1. FeOCl-type TiNBr, uniaxially strained by -4.5% along [001], zero transverse strain: PBE+D3(BJ) lowest optical-branch frequency at the BZ center (negative for an imaginary mode) 80.04 cm-1